Q: What does r2SCAN on HSE06 geometries give for Re on Si's site in 4H-SiC in P63mc (4H polytype, charge 0, spin 1/2, on the hexagonal site of Si, about Cs symmetry, nucleus: Si with 4 C at 1.86 to 1.89 Å, 3.11 Å from the atom with the most spin) (remark: a mean over unlike nuclei or directions)?
A: The ∫(ρ↑ − ρ↓) dV over the atom's Voronoi cell is 0.016 electrons.

Q: What does PW6B95-D3(BJ)//ωB97X-D3(BJ) give for the gas-phase ligand exchange MoO2(acac)2 + SiH3N(CH3)2 → MoO2(N(CH3)2)(acac) + SiH3OC(CH3)(CHC(CH3)(O)) (acac: acetylacetonate) (remark: not checked against measurements)?
A: The ΔH of reaction at 298 K is 47.0 kJ/mol.

Q: What does HSEsol give for Cd incorporated on the Ga sublattice neighboring Ge incorporated on the Ga sublattice in gallium mononitride (in its lowest form at each charge) (remark: not checked against measurements)?
A: The relaxation volume for q = +1, EF at the VBM is 7.1 Å^3, the relaxation volume at charge +1, Fermi level at the bottom of the conduction band is 12.9 Å^3, the strain derivative of the defect formation energy, dE_f/dε, for biaxial tension in the (001) plane, q = +1, EF at the VBM is -148 meV/%, the dE_f/dε for uniaxial stress ∥ [100] (ε > 0 in tension, q = +1, EF = E_VBM, min. over orientations) is -86 meV/% and the upper limit over orientations of the formation energy vs. tensile strain slope, uniaxial stress along [100], charge +1, Fermi energy at the valence band edge is -19 meV/%.

Q: What does RPBE on r2SCAN geometries give for V solute atom at an Pt lattice site, coherent TB on (111), in platinum in Fm-3m, cubic (remark: not checked against measurements; the reference site may not be converged; this method finds another magnetic state)?
A: The E_seg at the site nearest the fault plane, negative for binding is -0.018 eV and the segregation energy at the lowest-energy site near the fault (negative = bound) is -0.028 eV.